Simulation summary

We ran ωB97X-D3(BJ) on an intermediate species in the vapor-phase ligand exchange of NbF5 with Ga(CH3)3 producing Nb(CH3)F4 and Ga(CH3)2F (singlet spin state, old bonds retained alongside the new) and found that its distance between the Nb and F atoms whose bond is broken in the reaction is 2.02 Å, its niobium-fluorine bond order from Mayer analysis for the bond that the reaction breaks is 0.51, its distance between the Ga and C atoms whose bond is broken in the reaction is 2.17 Å, its gallium-carbon bond order from Mayer analysis for the bond that the reaction breaks is 0.43, its Nb–C distance (bond formed in the reaction) is 2.38 Å and its MBO(Nb–C) for the bond formed during the reaction is 0.71.